formula & symmetry & system & theory & mean Sn 3d5/2 binding energy with a core hole [eV] & range of the Sn 3d5/2 binding energies over the sites [eV] \\
\hline
Mn$_2$NbSn intermetallic & Fm-3m & element: Sn & r2SCAN, with a core hole & 485.21 & 0.00 \\